First-principles data

Compound; Symmetry; System; Method; Formation energy ΔE_f with the Fermi level at the center of the bandgap [eV]
BaMg2P2; P-3m1; Ho substitutional on Ba (HoBa), Δμ at the growth limit of lowest defect ΔH_f; r2SCAN+rVV10 with HSE06 band edges; 0.38